Calculated properties

ordered AgCl0.6I0.4 [Immm], +1% (001) biaxial strain; PET-OMat-S (machine-learned potential); energy relative to the unstrained structure: 0.565 meV per atom; average in-plane stress (tensile positive): 0.368 GPa
AlV2O4 [Fd-3m], initial structure: Fd-3m; HSE06; highest spin magnetic moment among all atomic sites: 2.241 μB
CrGaF5 [Immm]; LAK (remark: doubtful: it includes the strain energy of another functional's geometry); enthalpy of formation: -2.95 eV per atom
AgScF4 [R-3m], fixed NaScF4 cell; PBE; lowest q = 0 optical phonon frequency ν_opt (minus sign if imaginary): 78.50 cm-1
ordered AgIn0.5Al0.5Se2 [Ama2]; MACE-MPA-0 (machine-learned potential); shear modulus (VRH average): 11.62 GPa; Young's modulus E in the Hill approximation: 32.01 GPa; highest zone-center phonon frequency of the computed cell: 384.7 cm-1; relative energy vs. I-4 ordering: 41.08 meV per atom; Poisson's ratio from the Hill-averaged bulk and shear moduli: 0.378; speed of sound (longitudinal, polycrystalline): 3.391 km/s
ZrGeSi2O8 [P3]; r²SCAN; enthalpy of formation: -2.79 eV per atom
Hf5Se6Te4 [P3m1]; PBE; mean density of states in a window of roughly ±0.4 eV centred on E_F: 0.188 states/eV per atom
ordered Hf0.25Ti0.75O2 [I-42m]; PBEsol; hole effective mass m_h* harmonically averaged over directions: 1.365 mₑ